When perovskite sodium iron trifluoride is calculated with r2SCAN+U, the maximum altermagnetic spin splitting is 0.01 eV, the average altermagnetic spin splitting is 0.003 eV and the stabilization energy of the best altermagnetic state over the best non-altermagnetic state is 3.5 meV per magnetic atom.
We ran r²SCAN on AsMn2Na2Sb in P4mm and found that its maximum altermagnetic spin splitting is 0.47 eV, its average altermagnetic spin splitting is 0.101 eV and its stabilization energy of the best altermagnetic state over the best non-altermagnetic state is 1.2 meV per magnetic atom.